DFT results

With PET-OMat-S (machine-learned potential), we obtain for AgInGeS4 [I-4] a G_Hill of 13.69 GPa, a Young's modulus (Voigt–Reuss–Hill average) of 35.68 GPa, a stiffness matrix element C11 of 42.87 GPa, a stiffness matrix element C12 of 18.78 GPa, a stiffness matrix element C13 of 27.25 GPa and a stiffness matrix element C33 of 41.82 GPa.

Calculations on MgZn6Se7 (magnesium zinc selenide) [R3m] with PET-OMat-S (machine-learned potential) yield a G_Hill of 25.06 GPa, a Young's modulus (Voigt–Reuss–Hill average) of 65.08 GPa, a stiffness matrix element C11 of 93.47 GPa, a stiffness matrix element C12 of 36.81 GPa, a stiffness matrix element C13 of 30.59 GPa and a stiffness matrix element C33 of 101.3 GPa.

With MACE-MPA-0 (machine-learned potential), we obtain for ScPtLi2 [P4/mmm] (at 10 GPa) a V/N of 14.8 Å^3/atom.

Calculations on BaMg2O3 (barium magnesium oxide) [Immm] ((100) biaxial strain, ε = +1.6%) with r2SCAN (remark: without LO-TO splitting) yield a top zone-centre optical mode of 506 cm^-1.

Calculations on the Nb-W-Al compound NbWAl [I4mm] with PBEsol yield a V/N of 16.2 Å^3/atom.

Calculations on gamma TiAl with r2SCAN yield a ρ_0λ within the basal plane of 8.536 10⁻¹⁶ Ω m² and a product of resistivity and electron mean free path along the c direction of 10.80 10⁻¹⁶ Ω m².

With PBEsol, we obtain for BaCrNiAs2 (barium chromium nickel arsenide) [I-4m2] (at a pressure of 12 GPa) a calculated bandgap of 0.00 eV.

Calculations on MoSi2C3 [P3m1] with PBEsol yield a formation enthalpy of 0.11 eV/atom.

Calculations on VPt [P4/mmm] (+2% biaxial strain in the (001) plane) with MEAM (force field) yield a strain energy per atom of 28.76 meV per atom and an avg. in-plane stress (+ = tension) of 16.21 GPa.

Calculations on SrRu2GeAs [I4mm] ((001) biaxial strain, ε = +3%) with SCAN yield an average DOS within approximately ±0.2 eV of the Fermi level of 0.466 states/eV per atom.

Calculations on LuScB2O6 [R-3] (using the LuAlB2O6 cell parameters) with r²SCAN+D3(BJ)-ATM yield a calculated bandgap of 5.37 eV.

Calculations on AuSi [Immm] (on the lattice of CuSi) with r2SCAN yield a min. optical phonon freq. at Γ (imag. as negative) of 33.23 cm^-1.

With r2SCAN, we obtain for Al2BP3 [P3m1] ((0001) biaxial strain, ε = -1.5%) a V/N of 17.2 Å^3/atom.

Calculations on Ba2La2Ag2SeS5 [Cm] with r2SCAN yield a lattice constant a of 18.13 Å, a lattice parameter b of 4.244 Å, a c of 8.746 Å, a ρ of 5.125 g cm⁻³, a mean nearest-neighbor separation of 2.838 Å and a lattice angle β of the conventional cell of 104.0 degrees.

Calculations on YNi2GeP [I4mm] (using the YRu2GeP cell parameters) with AM05 yield a calculated bandgap of 0.00 eV.

Calculations on Ga2STe2 [Imm2] (at a pressure of 2 GPa) with PBEsol yield a min. optical phonon freq. at Γ (imag. as negative) of 59.74 cm^-1.

With PBEsol, we obtain for KLaSn2O6 (potassium lanthanum tin oxide) [Imm2] a V/N of 13.3 Å^3/atom.

Calculations on the Ca-Au-In compound CaAu2In [Fm-3m] with TPSS yield an average DOS within approximately ±0.2 eV of the Fermi level of 0.379 states/eV per atom and a Fermi-surface average of v_F of 9.767 10⁵ m/s.

With r2SCAN, we obtain for Mg4ZnO5 (magnesium zinc oxide) [Immm] (-3% biaxial strain parallel to (010), zero out-of-plane strain) a strain energy per atom of 25.03 meV per atom and an avg. in-plane stress (+ = tension) of -15.23 GPa.

With r2SCAN, we obtain for the Hg-Cd compound Hg2Cd3 [C2/m] (remark: doubtful: it relaxed to a cell whose proportions differ from the given one's by over 8%; without LO-TO splitting) a top zone-centre optical mode of 146 cm^-1.

Calculations on Si3Ge2Sn [I-4m2] (at a pressure of 2 GPa) with PBEsol yield a V/N of 22.4 Å^3/atom.

With SG4, we obtain for L12 Pd3Sn [Pm-3m] ((111) biaxial strain, ε = -0.75%) (remark: without LO-TO splitting) a top zone-centre optical mode of 217 cm^-1.

Calculations on GaB2NAs2 [P3m1] with HSE06 yield a calculated bandgap of 0.87 eV.

With rMS-RPBEl, we obtain for the Pt-Au-Zn compound PtAu2Zn [P4/mmm] (using the NiAu2Zn cell parameters) (remark: doubtful) a Fermi-surface average of v_F of 6.237 10⁵ m/s.